{"compound": "Ni7 V2", "space_group": "C2/m", "system": "with the lattice vectors of Ta2Ni7", "method": "PBEsol", "calculated band gap [eV]": 0.00}
{"compound": "InGaMgO4", "space_group": "R3m", "method": "optB88-vdW", "calculated band gap [eV]": 1.84}
{"compound": "Al2 Ga3 N4 P1", "space_group": "R3m", "system": "external pressure of 3 GPa", "method": "r2SCAN", "calculated band gap [eV]": 0.00}
{"compound": "TiMo2TaS8", "space_group": "P-6m2", "method": "r2SCAN+rVV10", "calculated band gap [eV]": 0.00}